Simulation summary

Experiment gives LiTaO3 (R3c) a band gap of 4.6 eV. Within HSE03, ferroelectric LiTaO3 is found to have a calculated widest gap near the Fermi level of 5.055 eV and a calculated gap between filled and empty levels of 5.055 eV.